Calculated properties

| crystal | system | method | remark | result |
|---|---|---|---|---|
| Al-vacancy defect near the interface between Al2O3 and Al0.25Ga0.75N(0001) | 4.1 Å into the Al0.25Ga0.75N from interface 2 (N-face (000-1) Al0.25Ga0.75N against Al2O3), site bonded to 4 N | TASK | one site in one model; the same calculation in HSE06 missed its lab check | Fermi level position above the Al0.25Ga0.75N VBM where the stable charge state changes between 0 and -1 0.96 eV; Fermi level position above the Al0.25Ga0.75N VBM where the stable charge state changes between -1 and -2 1.47 eV; Fermi level position above the Al0.25Ga0.75N VBM where the stable charge state changes between -2 and -3 1.93 eV |
| gaseous HfCp2(OH) | name: bis(cyclopentadienyl)(hydroxo)hafnium | G0W0@ωB97X-D3(BJ)//ωB97X-D3(BJ) | not checked against measurements | binding energy of occupied level 7, counted from the highest, with levels of like energy grouped 11.2 eV; binding energy of occupied level 8, counted from the highest, with levels of like energy grouped 13.0 eV; binding energy of occupied level 9, counted from the highest, with levels of like energy grouped 13.0 eV; binding energy of occupied level 10, counted from the highest, with levels of like energy grouped 13.7 eV; binding energy of occupied level 11, counted from the highest, with levels of like energy grouped 13.7 eV; binding energy of occupied level 12, counted from the highest, with levels of like energy grouped 15.4 eV |